Calculations on a defect pair of an O vacancy and Si on the Hf site in hafnium zirconate (HfZrO4) (Pc) (O position, neighbour shell 2 Hf + 1 Zr averaging 2.11 Å, spin moment 0 μB at q = +2, 1 μB at q = +1) with DFT-r2SCAN (remark: one charge is never the lowest (negative U); such energies were too low in their lab check) yield a vertical optical ionization energy, electron to the conduction band, initial charge state +1 of 2.26 eV.
Calculations on Ni on the Al site in alpha-aluminium oxide (spin magnetic moments of 2 and 1 μB in charge states -1 and -2, respectively) with DFT-r2SCAN (remark: such energies were too low in their lab check) yield a vertical optical ionization energy, electron to the conduction band, initial charge state -2 of 2.31 eV and a vertical emission energy for radiative capture of a hole by the defect in charge state -2 of 4.84 eV.